Computed values

crystal  symmetry  theory  result
orthorhombic La$_{2}$O$_{6}$W  #61  DFT-r2SCAN  computed electronic band gap 3.39 eV
monoclinic Br$_{2}$CoFK  #11  r2SCAN+U+rVV10  mean atoms-in-molecules (AIM) basin volume for K 20.6 Å3; mean atoms-in-molecules (AIM) basin volume for Co 11.3 Å3; mean atoms-in-molecules (AIM) basin volume for Br 34.2 Å3; mean atoms-in-molecules (AIM) basin volume for F 15.9 Å3
Rb2KPb2F7  C2/m  DFT-r2SCAN  electric field gradient V$_{zz}$ at Rb -6.09 ×10²¹ V/m²; EFG asymmetry parameter η at the Rb site 1; Rb quadrupolar coupling magnitude 19.7 MHz; highest Rb NQR frequency 11.3 MHz; electric field gradient V$_{zz}$ at K -2.90 ×10²¹ V/m²; EFG asymmetry parameter η at the K site 0.26
orthorhombic Au$_{3}$Ca$_{3}$Ga$_{2}$  #63  DFT-r2SCAN  enthalpy of formation -0.76 eV atom⁻¹
monoclinic I$_{3}$SbZn$_{3}$  #6  r2SCAN+rVV10  enthalpy of formation -0.43 eV atom⁻¹
tetragonal OSe$_{4}$Sr$_{5}$  #79  r2SCAN+rVV10  computed electronic band gap 2.78 eV
monoclinic AuBPt$_{3}$  #12  DFT-r2SCAN  R(450 nm) 45 %; R(550 nm) 59 %; R(633 nm) 64 %; R(650 nm) 65 %
monoclinic ClF$_{3}$Sn$_{2}$  #11  r2SCAN+rVV10  valence-band separation E$_{v1}$ − E$_{v2}$ 0.12 eV
orthorhombic AlCuZr$_{2}$  #38  DFT-r2SCAN  R(450 nm) 40 %; R(550 nm) 49 %; R(633 nm) 48 %; R(650 nm) 49 %
Y$_2$MnGe$_3$  Pmm2  DFT-r2SCAN  electronic density of states at the Fermi level N(E$_{F}$) 0.47 per eV per atom
rhombohedral MoSSe$_{9}$V$_{4}$  #160  r2SCAN+rVV10  electron spin polarisation at ε$_{F}$ -47 %
tetragonal terbium chromate(V)  #98  r2SCAN+U  shortest Cr–O distance 1.69 Å; shortest Tb–O distance 2.32 Å
Hf2Au6Ga  C2/m  DFT-r2SCAN  mean atoms-in-molecules (AIM) basin volume for Hf 12.9 Å3; mean atoms-in-molecules (AIM) basin volume for Au 20.5 Å3; mean atoms-in-molecules (AIM) basin volume for Ga 13.6 Å3
SnP4O12  Pbcn  DFT-r2SCAN  electric field gradient V$_{zz}$ at Sn -5.81 ×10²¹ V/m²; EFG asymmetry parameter η at the Sn site 0.83
monoclinic BeEuF$_{6}$Rb  #11  DFT-r2SCAN  largest sphere-integrated spin magnetisation 5.90 μB
orthorhombic Nb$_{2}$Ru$_{5}$Ta  #55  DFT-r2SCAN  shear modulus G 112 GPa; tensile modulus 293 GPa; Poisson's ratio ν 0.32; volumetric mass density 11.9 g cm⁻³; bulk modulus 264 GPa; universal elastic anisotropy index 0.15